Calculated properties

With r2SCAN meta-GGA, we obtain for V₂TeO₇ in #19 a net magnetization of 0.00 μ_B/atom.
With r²SCAN, for its lowest face, we obtain for Hf₆Zr₇AsN₁₂ in #187 a surface formation energy per unit area of 1.29 J m-2 and a WF of 5.29 eV.
Calculations on LiNb₂S₄ in #166 with optB86b-vdW yield an atomic volume of 17.3 A^3/atom.
With r2SCAN meta-GGA, we obtain for hydrogen in an interstitial position in Co₂Pd in #139 a H–host binding energy for a single guest atom of -0.24 eV, a lattice volume expansion due to a single hydrogen interstitial of 2.3 Å3, a net cell magnetic moment change ΔM for one added H atom of -0.35 μ_B and a net magnetic moment reduction caused by one added H atom of 0.35 μ_B.
With r²SCAN+U, we obtain for a neutral vacant nickel site in MgNi₄O₅ in #194 a vacancy-induced change in total magnetic moment of 0.00 μ_B.
With r2SCAN meta-GGA, we obtain for CsCuS4 in P212121 a computed electronic band gap of 2.00 eV.
Calculations on the (111) surface of Cs₂TiTeS₂ in #63 with r2SCAN meta-GGA yield a surface formation energy of 0.19 J m-2.
Calculations on Y₅Rh₂Pt₂ in #62 with r²SCAN+rVV10 yield an enthalpy of formation of -0.99 eV/atom.